{"formula": "trigonal GaInLa2C2O2", "sg": "P3m1", "xc": "DFT-r2SCAN", "lowest zone-center optical phonon frequency (negative if imaginary) [cm-1]": 68.07}
{"formula": "tetragonal GaZnAg6", "sg": "P4/mmm", "xc": "DFT-PBEsol", "lowest zone-center optical phonon frequency (negative if imaginary) [cm-1]": 75.39}